Q: What does r2SCAN meta-GGA give for TiV2Ru5Ge2 in R-3m?
A: The energetic preference for ferromagnetism over the lowest-lying alternative ordering is -27 meV per magnetic atom.

Q: What does r2SCAN meta-GGA give for Ni2RhPt2 in I4mm?
A: The energetic preference for ferromagnetism over the lowest-lying alternative ordering is 5 meV per magnetic atom.

Task: estimate the r2SCAN meta-GGA result for ThCo2GaGe in I4mm.
Answer: energetic preference for ferromagnetism over the lowest-lying alternative ordering -32 meV per magnetic atom